B3N2P in I-4m2, at 6 GPa | PET-MAD-S 1.6 (machine-learned potential) | average volume per atom: 7 Å3/atom
BeAl2Te3Se in #1 | r2SCAN meta-GGA | mass per unit volume: 4.527 g cm⁻³ | average nearest-neighbor distance: 2.411 angstrom | unit-cell edge length a: 5.763 angstrom | unit cell dimension b: 5.777 angstrom | cell parameter along the c axis: 7.041 angstrom | mean Te–neighbor distance (3 nearest neighbors): 2.580 angstrom
YSc3O6 in #148 | r2SCAN meta-GGA | lowest Γ-point phonon frequency excluding acoustic modes (imaginary reported as negative): 136.3 cm⁻¹ | mean κ_lat (T = 300 K): 9.740 W/m·K | κ_lat ⊥ c at 300 K: 11.03 W/m·K | lattice thermal conductivity parallel to c (300 K): 7.166 W/m·K | mean κ_lat of the monoisotopic crystal at T = 300 K: 9.742 W/m·K
LiCaAs in #129 | r2SCAN meta-GGA | average volume per atom: 28 Å3/atom
In2Ga2PSb3 in R3m | HSE06 hybrid DFT | average volume per atom: 30 Å3/atom
CaAl2S4 in P-42m | MACE-MPA-0 (machine-learned potential) (remark: without LO-TO splitting) | highest optical phonon frequency at Γ: 446 cm⁻¹
HfPt6Si4 in #187 | r²SCAN+SOC | near-Fermi-level density of states (DOS, window half-width ≈ 0.4 eV): 0.274 states/eV per atom
Au2Pd3In in #187 | HSE06 hybrid DFT | calculated band gap: 0.0 eV
MgCd2S3 in #164, +4.5% biaxial strain in the (0001) plane | PET-MAD-S 1.6 (machine-learned potential) | total energy per atom referenced to zero strain: 32.76 meV per atom | mean in-plane stress (negative in compression): 5.707 GPa
MgIrZn in #38 | BLYP | average volume per atom: 16 Å3/atom
Mg3TaN3 in #63 | r²SCAN+SOC | average volume per atom: 13 Å3/atom
Ni2GeO4 in Fd-3m, at 16 GPa | rigid-ion Morse (force field) (remark: without LO-TO splitting) | highest optical phonon frequency at Γ: 977 cm⁻¹